DFT results

Within HSE06 on r²SCAN geometries, a Ga atom (bonded to 5 O; to 4 O without the defect; 3.99 Å from the defect) at an O vacancy holding one H (charge +1; as H on metal; the missing O was bonded to 3 Ga; nearest metals Ga at 1.7 Å, Ga at 1.8 Å, Ga at 2.2 Å, Ga at 3.5 Å and Ga at 3.5 Å) in amorphous Ga-Zn-O with Ga:Zn = 5:1 (remark: such values missed their lab check; a learned potential made the glass; the sign means little, as η is near 1) is found to have a quadrupole coupling C_Q of ⁷¹Ga of -15.5 MHz.
Within HSE06 on r²SCAN geometries, a Ga atom (bonded to 6 O at 1.88 to 2.16 Å) in amorphous InGaZnO_x (In/Ga/Zn molar ratio 2/2/1) (quenched, defect-free, sample ID 5) (remark: such values missed their lab check; a learned potential made the glass) is found to have a quadrupole coupling C_Q of ⁷¹Ga of -25.5 MHz.
Within HSE06 on r²SCAN geometries, a Ga atom (bonded to 4 O; 3.94 Å from the defect) at interstitial H (charge +1; as a hydroxyl; nearest metals Ga at 2.5 Å, Ga at 2.7 Å, In at 2.8 Å, Ga at 3.3 Å and Ga at 3.9 Å) in low-density amorphous InGaZnO$_4$ (4.75 g/cm³) (remark: such values missed their lab check; a learned potential made the glass; includes a lasting rearrangement of the glass) is found to have a quadrupole coupling C_Q of ⁷¹Ga of 13.7 MHz.
A Ga atom (with a share of the trapped electrons; neighbours O at 1.82, 1.85 and 1.89 Å; nearest metal In at 2.89 Å; 1.63 Å from the defect) at an O vacancy (charge 0; the missing O was bonded to 2 In and 1 Ga; nearest metals Ga at 1.6 Å, In at 1.7 Å, In at 2.2 Å, Zn at 3.8 Å and In at 3.9 Å) in amorphous InGaZnO_x (In/Ga/Zn molar ratio 2/1/1) was studied in r2SCAN (remark: such values missed their lab check; a learned potential made the glass), where its quadrupole coupling C_Q of ⁷¹Ga equals 16.3 MHz and its field-gradient asymmetry η equals 0.67.
Within HSE06 on r²SCAN geometries, a Ga atom (bonded to 4 O; to 5 O without the defect; 2.44 Å from the defect) at an O vacancy holding one H (charge +1; as H on metal; the missing O was bonded to 1 In and 2 Ga; nearest metals Ga at 1.7 Å, In at 2.2 Å, Ga at 2.4 Å, Ga at 2.7 Å and Ga at 3.5 Å) in amorphous In-Ga oxide (In:Ga = 3:1) (remark: such values missed their lab check; a learned potential made the glass) is found to have a quadrupole coupling C_Q of ⁷¹Ga of -20.8 MHz.
Within LAK on r²SCAN geometries, a Ga atom (bonded to 4 O at 1.82 to 1.90 Å) (the higher in coupling of 2 such) in amorphous InGaZnO_x (In/Ga/Zn molar ratio 2/3/1) (quenched, defect-free, sample ID 1) (remark: such values missed their lab check; a learned potential made the glass) is found to have a quadrupole coupling C_Q of ⁷¹Ga of 13.5 MHz.
Within r2SCAN, a Ga atom (bonded to 4 O; 3.63 Å from the defect) at interstitial H (charge -1; as H on metal; nearest metals Zn at 1.6 Å, Zn at 1.9 Å, Zn at 2.8 Å, Zn at 3.0 Å and In at 3.1 Å) in amorphous InGaZnO_x (In/Ga/Zn molar ratio 2/1/3) (remark: such values missed their lab check; a learned potential made the glass; the structure isn't a minimum in HSE06; usually not the lowest form at this charge) is found to have a quadrupole coupling C_Q of ⁷¹Ga of 16.2 MHz and a field-gradient asymmetry η of 0.51.
A Ga atom (bonded to 5 O at 1.85 to 2.07 Å) in amorphous In-Ga-Zn oxide (In:Ga:Zn = 3:2:1) (defect-free, quenched sample 2) was studied in r2SCAN (remark: such values missed their lab check; a learned potential made the glass), where its quadrupole coupling C_Q of ⁷¹Ga equals 11.1 MHz and its field-gradient asymmetry η equals 0.65.
Within r2SCAN, a Ga atom (bonded to 4 O; 3.86 Å from the defect) at an O vacancy holding two H (charge +2; as one H on metal and a hydroxyl; the missing O was bonded to 1 In and 3 Ga; nearest metals Ga at 1.9 Å, Ga at 2.2 Å, Ga at 2.3 Å, In at 2.5 Å and Ga at 3.6 Å) in amorphous In-Ga-O with In:Ga = 1:5 (remark: such values missed their lab check; a learned potential made the glass) is found to have a quadrupole coupling C_Q of ⁷¹Ga of 28.5 MHz and a field-gradient asymmetry η of 0.17.
A Ga atom (bonded to 4 O; 3.37 Å from the defect) at an O vacancy holding two H (charge +2; as one H on metal and a hydroxyl; the missing O was bonded to 2 In and 1 Ga; nearest metals Ga at 1.9 Å, In at 2.3 Å, In at 2.3 Å, Ga at 3.6 Å and In at 3.7 Å) in amorphous In-Ga oxide (In:Ga = 1:1) was studied in LAK on r²SCAN geometries (remark: such values missed their lab check; a learned potential made the glass), where its quadrupole coupling C_Q of ⁷¹Ga equals 26.5 MHz.
A Ga atom (bonded to 4 O at 1.83 to 1.88 Å) in amorphous In-Ga-O with In:Ga = 2:1 (quenched, defect-free, sample ID 1) was studied in HSE06 on r²SCAN geometries (remark: such values missed their lab check; a learned potential made the glass; the sign means little, as η is near 1), where its quadrupole coupling C_Q of ⁷¹Ga equals -9.1 MHz.
Within HSE06 on r²SCAN geometries, a Ga atom (bonded to 4 O at 1.81 to 1.90 Å) (the higher in coupling of 2 such) in amorphous In-Ga oxide (In:Ga = 1:2) (defect-free, quenched sample 1) (remark: such values missed their lab check; a learned potential made the glass) is found to have a quadrupole coupling C_Q of ⁷¹Ga of 16.0 MHz.
Within r2SCAN, a Ga atom (bonded to 4 O; 3.28 Å from the defect) at an O vacancy holding one H (charge +1; as H on metal; the missing O was bonded to 3 Ga; nearest metals Ga at 1.8 Å, Ga at 1.8 Å, Ga at 2.6 Å, Ga at 3.1 Å and Ga at 3.4 Å) in amorphous Ga2O3 (remark: such values missed their lab check; a learned potential made the glass) is found to have a quadrupole coupling C_Q of ⁷¹Ga of 22.5 MHz and a field-gradient asymmetry η of 0.68.
Within r2SCAN, a Ga atom (with a share of the trapped electrons; neighbours O at 1.84, 1.85 and 1.98 Å; nearest metal Ga at 2.51 Å; 1.45 Å from the defect) at an O vacancy (charge 0; the missing O was bonded to 2 Ga and 2 Zn; nearest metals Ga at 1.4 Å, Ga at 1.6 Å, Zn at 2.3 Å, Zn at 2.8 Å and Zn at 2.9 Å) in amorphous Ga-Zn oxide (Ga:Zn = 1:1) (remark: such values missed their lab check; a learned potential made the glass) is found to have a quadrupole coupling C_Q of ⁷¹Ga of 19.7 MHz and a field-gradient asymmetry η of 0.55.
Within HSE06 on r²SCAN geometries, a Ga atom (bonded to 5 O; 3.88 Å from the defect) at interstitial H (charge +1; as a hydroxyl; nearest metals Zn at 2.3 Å, Ga at 2.5 Å, In at 2.7 Å, Zn at 2.8 Å and Ga at 3.0 Å) in amorphous In-Ga-Zn oxide (In:Ga:Zn = 1:2:1) (remark: such values missed their lab check; a learned potential made the glass; includes a lasting rearrangement of the glass) is found to have a quadrupole coupling C_Q of ⁷¹Ga of 11.0 MHz.
Within HSE06 on r²SCAN geometries, a Ga atom (bonded to 4 O; 3.85 Å from the defect) at an O vacancy holding one H (charge -1; as H on metal; the missing O was bonded to 2 In and 2 Zn; nearest metals In at 1.7 Å, Zn at 1.9 Å, Zn at 2.0 Å, Zn at 2.6 Å and Zn at 3.3 Å) in amorphous InGaZnO_x (In/Ga/Zn molar ratio 1/1/2) (remark: such values missed their lab check; a learned potential made the glass; it may ionize in a larger cell; metals trap two of the electrons, and in HSE06 such forms are almost never as stable as charge +1; includes a lasting rearrangement of the glass) is found to have a quadrupole coupling C_Q of ⁷¹Ga of 22.8 MHz.